Calculated properties

Task: estimate the TASK on r²SCAN geometries result for Zn2SnO4 (P4122) with Ta replacing 12.5% of the Zn atoms, i.e. 3.1×10²¹ Ta atoms per cm³ (periodic array of neutral dopants, site beside 6 O, at the undoped r2SCAN lattice, site symmetry 1, no spin-orbit coupling) (remark: not checked against measurements; its carriers are neither clearly free nor bound).
Answer: ⟨E⟩ − E_VBM of the lowest majority-spin Ta d conduction-band level 3.46 eV, minimum energy of the lowest spin-majority Ta d level in the CB, measured from the valence band maximum 3.34 eV, upper edge of the lowest majority-spin Ta d band in the conduction band, above the VBM 3.57 eV, electron filling of the lowest-lying majority-spin tantalum d level within the conduction band 100 % and fraction on Ta of the lowest Ta d level in the majority-spin conduction band 73 %

Task: estimate the HSE06 on r²SCAN geometries result for rutile GeO2:Ta (P42/mnm) with Ta_Ge on 4.17% of Ge sites, 1.5×10²¹ cm⁻³ (periodic array of neutral dopants, at the undoped r2SCAN lattice, no spin-orbit coupling) (remark: not checked against measurements).
Answer: ⟨E⟩ − E_VBM of the lowest majority-spin Ta d conduction-band level 5.91 eV, minimum energy of the lowest spin-majority Ta d level in the CB, measured from the valence band maximum 5.77 eV, upper edge of the lowest majority-spin Ta d band in the conduction band, above the VBM 6.07 eV, electron filling of the lowest-lying majority-spin tantalum d level within the conduction band 0.0 % and fraction on Ta of the lowest Ta d level in the majority-spin conduction band 50 %